First-principles data

formula  symmetry  case  functional  remark  lattice contribution to the thermal conductivity at 300 K with 1 × 10¹⁷ defects per cm³ [W m⁻¹ K⁻¹]  κ_lat(300 K) at a defect concentration of 1×10¹⁸ cm⁻³ [W m⁻¹ K⁻¹]  phonon thermal conductivity at 300 K and a defect density of 1 × 10¹⁹ cm⁻³ [W m⁻¹ K⁻¹]  kph (300 K, defect conc. 1e20 cm⁻³) [W m⁻¹ K⁻¹]
3C-SiC  F-43m  palladium atom occupying a silicon lattice site (PdSi), defects of charge +2, ignoring scattering from mobile carriers  r²SCAN + T-matrix and Boltzmann transport  this method missed its lab check on dopants that give free carriers; the defect's scattering is probably a little low; may not be converged in the phonon mesh  500  473  383  206